Sc6MgCu5 (space group Cmmm)
functional: r²SCAN
energy width ΔE of the hyperbolic window: 0.00 eV
interband ε_2 averaged over 800–2500 nm: 26

NpAm2N4 (space group Pbam)
functional: r²SCAN
Np-6d N(E_F) per eV per Np atom: 0.009
Np-5f N(E_F) per eV per Np atom: 0.20
Am-6d N(E_F) per eV per Am atom: 0.053
Am-5f N(E_F) per eV per Am atom: 0.66
N-2p N(E_F) per eV per N atom: 0.047

KPuTeSe (space group R3m)
functional: r2SCAN+rVV10
J_s: 0.44 T

AgGaAl (space group P3m1)
functional: r²SCAN
Drude plasma energy ħΩ_p: 7.58 eV
√⟨v_F²⟩: 12.0 ×10⁵ m/s
resistivity–mean free path product (ρλ): 10.8 ×10⁻¹⁶ Ω m²
ω_p,min: 5.65 eV
maximum plasma energy ħω_p: 8.39 eV
figure of merit ρλ along the optimal transport axis: 9.10 ×10⁻¹⁶ Ω m²

CoNb4Te4 (space group Pbam)
functional: r2SCAN+rVV10
DOS at the Fermi level: 0.48 per eV per atom

Ag2Hg7P8Br6 (space group C2/m)
functional: r²SCAN
EFG tensor eigenvalue V_zz for Ag: -6.29 ×10²¹ V/m²
asymmetry parameter η of the Ag EFG tensor: 0.46

ordered LaTe0.75S0.25 (space group R-3m)
functional: r2SCAN+rVV10
imaginary part of the interband dielectric function at 3 eV: 2.5
imaginary part of the interband dielectric function at 5 eV: 8.7

Y3ScGa12 (space group P4/mmm)
functional: r²SCAN
imaginary part of the interband dielectric function at 0.5 eV: 60
imaginary part of the interband dielectric function at 0.75 eV: 23
imaginary part of the interband dielectric function at 1 eV: 19
imaginary part of the interband dielectric function at 1.25 eV: 36
imaginary part of the interband dielectric function at 1.5 eV: 43
imaginary part of the interband dielectric function at 2 eV: 34